r2SCAN+rVV10 predicts that HF-loaded (4.1 per nm²) GaN(10-10) with one OH bound to each top Ga and one H bound to each top N (0.99 nm² supercell) (remark: a rebuilt layer, which a real surface needn't reach) has an average Bader charge on added H atoms coordinated to 1 N of 0.41 e and an average H-N distance for added H with 1 bonded N neighbors of 1.016 Å.